First-principles data

Formula, Case, Method, log10 k_fwd (s⁻¹) at 200 °C, log10 k_fwd (s⁻¹) at 300 °C, log10 k_fwd (s⁻¹) at 400 °C, "lg(k_rev/s⁻¹) at 300 °C, site-normalised, unit coverages"
reaction Ru(cyclo[C(CH2CH2)CHCHCHCH])(dmpd)* → Ru(dmpd)* + cyclo[C(CH2CH2)CHCHCHCH]* on Ru(10-11), "dmpd: 2,4-dimethylpentadienyl", harmonic transition-state theory on RPBE//rev-vdW-DF2, 9.8, 10.3, 10.7, 7.3